Calculated properties

amorphous In-Zn mixed oxide with a molar In-to-Zn ratio of 1:5, O atom (bonded to 1 In and 3 Zn; 2.85 Å from the defect) at an O vacancy holding two H (charge 0; as two H on metals; the missing O was bonded to 2 In and 2 Zn; nearest metals Zn at 2.1 Å, Zn at 2.1 Å, In at 2.2 Å, In at 2.8 Å and Zn at 3.2 Å)
functional: r2SCAN
remark: not checked against measurements; a learned potential made the glass; with the core hole its sign may differ
O 1s BE shift (initial state only) vs. mean O BE of the defect-free film: -0.04 eV
initial-state chemical shift of the O 1s XPS binding energy from the same atom's defect-free value: -0.06 eV

4H-carborundum, P–O defect pair (P_Si–O_C), 4H polytype, charge +2, Cs symmetry, atom: the defect's O, with 3 Si as neighbours
functional: r2SCAN
on-site force constant along the stiffest axis (all other atoms fixed): 14.9 eV/Å²
self-force constant along the middle principal axis with the rest of the lattice frozen: 14.2 eV/Å²
on-site force constant along the softest direction (all other atoms fixed): 9.46 eV/Å²

H/Si(001)-(2×1) surface, reaction CH3(g) + H* → CH4(g) (abstraction by a radical) at a surface Ge atom next to Si, 2.36 nm² supercell
functional: HSE06-D3(BJ)//r2SCAN+rVV10 with a CCSD(T) cluster correction
remark: not checked against measurements
reactant adsorption energy (negative if bound): -0.14 eV
energy of the separated products relative to the separated reactants: -1.49 eV
reaction energy ΔE from non-interacting reactants to adsorbed products, desorption not included: -1.64 eV
desorption energy of the gas-phase product: 0.15 eV

bare MgO(100), reaction TiCl4 → TiCl3* + Cl* (dissociative adsorption), 1.41 nm² cell
functional: RPBE//r2SCAN+rVV10
remark: r2SCAN+rVV10 missed its lab check on barriers; the saddle covers only part of the step
surface reaction barrier from the adsorbed reactant, E_act: 0.61 eV
ETS relative to separated reactants: -0.09 eV

baddeleyite-type hafnium dioxide, vacancy–Ba defect pair (Va_O–Ba_Hf), charge +1, spin 1/2, on the O site with 3 Hf at a mean 2.08 Å, about C1 symmetry, nucleus: Hf with 7 O at 2.05 to 2.26 Å, 2.25 Å from the atom with the most spin
functional: PBEsol on HSE06 geometries
remark: this charge is never the stable one
site spin magnetisation (Voronoi-cell integration): -0.006 electrons

the gas-phase abstraction Mo((CH3)3CN)2Cl2 + CH3 → Mo(CH3C(CH2)(CH3)N)((CH3)3CN)Cl2 + CH4
functional: PBE0-D3(BJ)//ωB97X-D3(BJ)
remark: the same calculation in ωB97M-V missed its lab check on activation energies
activation enthalpy at 298 K relative to the separated reactants on the doublet surface: 36.2 kJ/mol

Ge dangling bond back-bonded to three Ge atoms near the GeO2/Ge(001) interface, 0.9 Å into the Ge from interface 1, total charge 0, reaction: Ge• + HCl → Ge-Cl + H
functional: HSE06 + transition-state theory with a kT/h prefactor
remark: one path at one site in one model; an end point may not be fully relaxed; may include a change elsewhere in the stack; not checked against measurements
log10 of the zero-point-energy-corrected forward reaction frequency in Hz (s⁻¹) at 125 °C: -4.5
log10 of the zero-point-energy-corrected forward reaction frequency in Hz (s⁻¹) at 400 °C: 2.9
base-10 logarithm of the reverse rate constant (s⁻¹) including zero-point energy at 125 °C: 8.9
base-10 logarithm of the reverse rate constant (s⁻¹) including zero-point energy at 400 °C: 10.8

reaction WH2Cp2(g) + 4 H2(g) → W(s) + 5 C2H4(g)
functional: optB88-vdW//rev-vdW-DF2
remark: this method missed its lab check, putting depositions too far uphill
reaction energy from total electronic energies: -0.57 eV
ΔG at 200 °C with each gas at 1 bar: -0.79 eV
ΔG at 300 °C with each gas at 1 bar: -0.96 eV
ΔG at 400 °C with each gas at 1 bar: -1.12 eV

rearranged bare β-Si3N4(0001) after HF adsorption to a coverage of 4.7 nm⁻², 1.50 nm² surface cell
functional: r2SCAN+rVV10
remark: a rebuilt layer, which a real surface needn't reach
N_broken (back bonds, per cell): 9

α-cristobalite SiO2(101) with 4.9 F per nm², ligand transfer F* + SnCl2 → Cl* + SnFCl, which hands Cl to a top Si atom (originally bonded to 3 O and 1 F), 1.63 nm² cell
functional: transition-state theory on ωB97M-V//r2SCAN+rVV10 with a CCSD(T) cluster correction
remark: r2SCAN+rVV10 missed its lab check on barriers; a lower path may exist
lg(r/s⁻¹) per free surface site at 150 °C, starting from the gas at a pressure of 1 Torr: -10.1
lg(r/s⁻¹) per free surface site at 250 °C, starting from the gas at a pressure of 1 Torr: -8.0
lg(r/s⁻¹) per free surface site at 350 °C, starting from the gas at a pressure of 1 Torr: -6.6
lg(k/s⁻¹) at 150 °C, reactant already adsorbed: -3.9
lg(k/s⁻¹) at 250 °C, reactant already adsorbed: -0.9
lg(k/s⁻¹) at 350 °C, reactant already adsorbed: 1.2

amorphous In2O3, In atom (bonded to 6 O; 3.85 Å from the defect) at an O vacancy holding one H (charge +1; as H on metal; the missing O was bonded to 4 In; nearest metals In at 1.9 Å, In at 2.2 Å, In at 2.2 Å, In at 2.7 Å and In at 3.4 Å)
functional: LAK on r2SCAN geometries
remark: such values missed their lab check, which had only other elements; a learned potential made the glass
nuclear quadrupole interaction constant C_Q(¹¹⁵In): 178 MHz

niobium diboride (NbB2) (space group P6/mmm), Hf incorporated on the Nb sublattice
functional: r2SCAN
q_Bader(Hf): 1.72 e
local magnetic moment on Hf: 0 μ_B
Ω_rel: 1.7 Å^3
minimum Hf-B distance: 2.45 angstrom
minimum Hf-Nb distance: 3.11 angstrom

interstitial-type Cu defect near the boundary of a SiO2 layer on Si3N4, 0.5 Å into the amorphous SiO2 from interface 2, bonded to 2 N + 2 O at charge +2, bonded to 1 N + 1 O + 2 Si at charge -1
functional: r2SCAN
remark: one site in one model; shallow levels aren't counted; its depth differs with its charge
stable defect charge at EF − EV = 0, with EV that of a-Si3N4: 1 e
thermodynamically stable charge state for EF at the a-Si3N4 CBM: -1 e

cubic boron nitride, Si–Mg defect pair (Si_B–Mg_B), ground-state configuration in each charge state
functional: DD-r2SCAN
remark: not checked against measurements
Ω_rel at q = 0: 16.4 Å^3
lowest (most negative or least positive) strain derivative of the formation energy among defect orientations, (001) biaxial tension, q = 0: -672 meV/%
largest (most positive or least negative) strain derivative of the formation energy among defect orientations, (001) biaxial tension, q = 0: -637 meV/%
strain derivative of the defect formation energy for uniaxial stress along [110] (tensile strain positive), charge state 0, minimum over defect orientations: -359 meV/%
strain sensitivity of the defect formation energy under [110] uniaxial tensile stress, signed maximum over orientations (q = 0): -307 meV/%

aqueous oxidation of the Si-Si bond of SiF3-SiF3 (a cluster model of silicon) by peracetic acid, extra explicit H2O: 3, etchant: 1 mol/L, reaction type: multistep oxidation
functional: ωB97M-V/C-PCM//B3LYP-D4
remark: this method missed its lab check; in ωB97M-V/SMD it lies below a neighboring minimum, so is no barrier from that side
Gibbs free energy of TS3 (H transfer) relative to the separated reactants at 25 °C: 4.9 kJ/mol

gaseous GeMe2(NMe2), name: (dimethylamido)dimethylgermanium
functional: G0W0@ωB97X-D3(BJ)//ωB97X-D3(BJ)
remark: not checked against measurements
electron binding energy of occupied level 13, numbered downward from the highest with degenerate levels taken together: 15.4 eV
electron binding energy of occupied level 14, numbered downward from the highest with degenerate levels taken together: 16.7 eV
electron binding energy of occupied level 15, numbered downward from the highest with degenerate levels taken together: 20.2 eV
electron binding energy of occupied level 16, numbered downward from the highest with degenerate levels taken together: 21.9 eV
electron binding energy of occupied level 17, numbered downward from the highest with degenerate levels taken together: 22.5 eV
electron binding energy of occupied level 18, numbered downward from the highest with degenerate levels taken together: 22.8 eV

gas-phase ligand-exchange reaction Ir(hfac)(CO)2 + AlCl3 → IrCl(CO)2 + Al(hfac)Cl2, hfac: hexafluoroacetylacetonate
functional: PW6B95-D3(BJ)//ωB97X-D3(BJ)
remark: not checked against measurements
enthalpy of the singlet transition state for step 1 of 2 relative to the separated reactants at 298 K: -48.3 kJ/mol

Al2O3 on (0001)-oriented GaN, N vacancy (charge +1; 0.9 Å into the GaN from the interface at the N face (000-1) of GaN; nearest its centre are Ga at 1.9 Å, Ga at 1.9 Å and Ga at 1.9 Å) in a stack
functional: PBEsol on HSE06 geometries
remark: atoms' shifts narrowly missed their lab check; one small model of the interface; the glass has partly ordered
defect-induced Ga 2p BE shift without final-state effects (mean of 2 atoms 1.9 Å from the defect center, lower signed value of the 2 site types there): 0.79 eV
defect-induced initial-state Ga 2p binding-energy shift for one atom 1.9 Å from the defect center (higher-valued of 2 site types at that distance): 0.89 eV
initial-state Al 2p XPS shift produced by the defect at a single atomic site 2.5 Å from its center: 0.53 eV
initial-state O 1s XPS shift produced by the defect at a single atomic site 2.6 Å from its center: 0.87 eV
initial-state O 1s XPS shift produced by the defect at a single atomic site 2.7 Å from its center: 0.60 eV
initial-state O 1s XPS shift produced by the defect at a single atomic site 2.8 Å from its center: 0.81 eV

elemental silicon (Si), S–Au defect pair (S_Si–Au_Si), ground-state configuration in each charge state
functional: HSE06
lowest of the three principal elastic dipole components, charge -1, Fermi level pinned to the VBM (positive = lattice dilation): 0.5 eV
middle principal elastic dipole moment at charge -1, Fermi level at VBM (sign convention: positive expands the crystal): 1.4 eV
maximum eigenvalue of the elastic dipole tensor Pij for q = -1 and EF = E_VBM (positive = expansive): 1.4 eV

α-Al2O3 (space group R-3c), Cl on O's site next to interstitial O, charge 0, spin 1/2, about C1 symmetry, nucleus: Al with 7 O at 1.86 to 2.17 Å, 1.86 Å from the atom with the most spin
functional: r2SCAN on HSE06 geometries
remark: this charge is never the stable one
²⁷Al quadrupolar coupling constant: 1.39 MHz
site spin magnetisation (Voronoi-cell integration): -0.007 electrons

C (space group Fd-3m), Mg on C's site next to interstitial H, net spin 1 μB at charge 0 and 0 μB at charge -1
functional: HISS
remark: such values missed their lab check
emission linewidth at 0 K for electron capture by the 0 charge state: 0.32 eV
emission FWHM at 0 K for hole capture in charge state -1: 0.31 eV

ordered Mg0.5Zn0.5Se (space group P-4m2), Ir incorporated on the Zn sublattice, ordered alloy, elemental reference states for all atomic chemical potentials
functional: r2SCAN+rVV10 with HSE06 band edges
remark: not checked against measurements
formation energy ΔEf with the Fermi level at the center of the bandgap: 3.82 eV
thermodynamically stable charge state at EF = E_VBM + Eg/2: 0.00 e

HfZrO4 (space group Pc), Mg on Hf's site next to interstitial H, net spin 1 μB at charge +2 and 0 μB at charge +1, in a metastable form at charge +1
functional: r2SCAN
remark: one charge would lose its carrier to a band; the host itself traps this carrier about as well; this method missed its lab check
trap level Et − Ev (2+/+): -0.12 eV
trap depth Ec − Et (2+/+): 4.58 eV

clean β-Ga2O3 (010) surface, ordered monolayer of the thiol C12H26S (R-SH → RS* + H*, R = dodecyl, H* on a surface anion), grafting density 4.37 molecules/nm², 3 per simulation cell
functional: rev-vdW-DF2
remark: includes a rearrangement of the surface
count of tail torsion angles in the gauche state: 0 per cell
avg. no. of bonds to substrate: 1.67 per molecule
bond length ⟨r(S_mol–Ga_surf)⟩: 2.37 angstrom